First-principles data

HISS gives ZnHgMg$_{2}$S$_{4}$ in P3m1, no. 156 (external pressure of 1 GPa) a calculated minimum direct energy gap of 2.654 eV.
r2SCAN gives ZnCa$_{3}$O$_{4}$ in Cmmm, no. 65 (uniaxial strain ε = -0.8% along [001]) a calculated minimum direct energy gap of 3.711 eV.
LC-ωPBE gives LiCsTe in P4/nmm, no. 129 a calculated minimum direct energy gap of 7.632 eV.
evGW0@r²SCAN gives CdB$_{2}$GeO$_{6}$ in R$\bar{3}$, no. 148 a calculated minimum direct energy gap of 6.538 eV.
Experimentally, unstrained BeSe (zincblende, F-43m) has a smallest direct gap of 5.5 eV (direct gap at zone centre). HSE06 predicts that zinc-blende beryllium selenide (under +3% shear between [001] and [110]) has a calculated minimum direct energy gap of 5.173 eV.
vdW-DF-cx gives AlB2N3 in Cm (-3% uniaxial strain along [100], other dimensions held) a calculated minimum direct energy gap of 3.199 eV.
HSE06 gives Be$_{2}$Si$_{2}$P$_{3}$Sb in C2, no. 5 (same cell size and shape as Be$_{2}$Si$_{2}$P$_{3}$As) a calculated minimum direct energy gap of 1.294 eV.
M08-HX predicts that ScAl$_{2}$YO$_{6}$ in P1, no. 1 has a calculated minimum direct energy gap of 8.378 eV.